Simulation summary

Crystal; Case; Functional; Remark; Lowest-formation-energy charge state with the Fermi level at the valence band edge of amorphous Si3N4 [e]; Stable charge state with the Fermi level at the conduction band minimum of a-Si3N4 [e]
H_i near the a-Al2O3/a-Si3N4 interface; distance to interface 2 = 2.3 Å, in a-Si3N4, CN(N) = 1 at q = +1, CN(Si) = 1 at q = -1; r2SCAN; "one site in one model; shallow levels aren't counted"; 1; -1